Computed values

formula & symmetry & system & theory & result \\
\hline
LaCoNi & P-6m2 & neutral H interstitial, 24-atom cell & PBEsol & average DOS within approximately ±0.4 eV of the Fermi level 1.195 states/eV per atom \\
CuMgNaF6 & P312, No. 149 & - & HISS & computed band gap Eg 5.06 eV \\